1. Ti<sub>5</sub>HfN<sub>5</sub> (Cm, monoclinic): r2SCAN volume 10.7 Å³ per atom
2. TlRb<sub>3</sub>F<sub>6</sub> (I4/mmm, tetragonal): HSE06 calculated band gap 4.93 eV
3. ordered CaTe<sub>0.25</sub>S<sub>0.75</sub> (Pm-3m, cubic): the RPA on formation and cohesion (on r2SCAN's orbitals) cohesive energy by the RPA 4.29 eV per atom, formation energy by the RPA -2.21 eV per atom
4. Li<sub>3</sub>FeB<sub>2</sub>O<sub>6</sub> (P2<sub>1</sub>/c, monoclinic): r2SCAN+U density 2.96 g/cm³, energy above competing phases 10 meV/atom
5. In<sub>2</sub>PdBa<sub>3</sub> (C2/c, monoclinic): r2SCAN density 5.44 g/cm³, energy above competing phases 42 meV/atom, cohesive energy 3.04 eV/atom, states at Fermi level 0.65 per eV per atom
6. NaAcS2 (I41/amd): r2SCAN+rVV10 shear modulus 25 GPa, Young's modulus 64 GPa
7. heideite (Ti<sub>2</sub>FeS<sub>4</sub>): r2SCAN largest atomic moment 3.05 μB, magnetisation 0.21 T, size of the spin polarisation at Fermi level 65 %, lead of parallel spins over the best other order 9 meV per magnetic atom
8. Fe7Ni2 (P-3m1): r2SCAN largest atomic moment 3.02 μB, magnetisation 2.38 T, size of the spin polarisation at Fermi level 52 %, lead of parallel spins over the best other order 119 meV per magnetic atom
9. η-carbide Co<sub>2</sub>Mo<sub>4</sub>C: r2SCAN density 9.60 g/cm³, energy above competing phases 47 meV/atom, cohesive energy 5.67 eV/atom, states at Fermi level 0.52 per eV per atom
10. VTi<sub>15</sub>O<sub>24</sub> (1-11) surface (P1, triclinic): r2SCAN surface energy 1.28 J/m²
11. SnVO4 (I41md): r2SCAN+U bulk modulus 218 GPa
12. Ga<sub>2</sub>Si<sub>2</sub>O<sub>7</sub> (P2<sub>1</sub>/c, monoclinic): an optimally tuned hybrid with spin-orbit coupling calculated band gap 7.51 eV